crystal & space group & system & theory & remark & result \\
\hline
trigonal Bi$_2$Mg$_2$Ba & P$\bar{3}$m1, trigonal & Bi$_{\mathrm{i}}$ center & r2SCAN+rVV10 with HSE06 band edges & further charges may be stable & unpaired-spin count for q = +3 0.00; unpaired-spin count for q = +2 1; unpaired-spin count for q = +1 0.00; unpaired-spin count for q = 0 1; unpaired-spin count for q = -1 0.00 \\
AmBr2F & Cm & - & r2SCAN+rVV10 & - & E$_{form}$ -2.60 eV per atom \\
MgZnSe2 & Pmn21 & - & r2SCAN+rVV10 & - & E$_{form}$ -1.13 eV per atom \\
BiScS3 & P21/m & (10-1) surface, ending in S over ScS & r2SCAN+rVV10 & - & average surface stress (f$_{xx}$ + f$_{yy}$)/2 (positive in tension) 0.5 N/m \\